First-principles data

With DFT-r2SCAN, we obtain for Ag2 Au1 S4 Si1 (I-42m, No. 121) a field gradient Vzz (Si) of 0.10 ×10²¹ V/m². With DFT-r2SCAN, we obtain for Ag2 Au1 In1 (I-4m2, No. 119) a field gradient Vzz (Au) of 1.79 ×10²¹ V/m², a field gradient's asymmetry (Au) of 0.00, a quadrupole coupling size (Au) of 23.7 MHz and a highest NQR line (Au) of 11.9 MHz. With DFT-r2SCAN, we obtain for Zr3IrPtAuZn3 (P-6) a field gradient Vzz (Ir) of 39.5 ×10²¹ V/m² and a field gradient's asymmetry (Ir) of 0.00. Calculations on Cu1 Ir1 Sc2 (P4/mmm, No. 123) with DFT-r2SCAN yield a field gradient Vzz (Ir) of -6.22 ×10²¹ V/m² and a field gradient's asymmetry (Ir) of 0.00.